DFT results

crystal, method, remark, "interlayer mass-transport rate per path, hopping mechanism, downward, at 25 °C [s⁻¹]", "interlayer mass-transport rate per path, hopping mechanism, downward, at 100 °C [s⁻¹]", "interlayer mass-transport rate per path, hopping mechanism, downward, at 250 °C [s⁻¹]", "interlayer mass-transport rate per path, hopping mechanism, downward, at 400 °C [s⁻¹]"
a single Mo adatom at an A step (with a square microfacet) of Au(111), transition-state theory on PBEsol with r2SCAN+rVV10's prefactor, "the same calculation in r2SCAN+rVV10 missed its lab check on barriers; the adatom is metastable, as it's lower once it enters or rearranges the surface", 810, 61000, 8.5e+06, 1.3e+08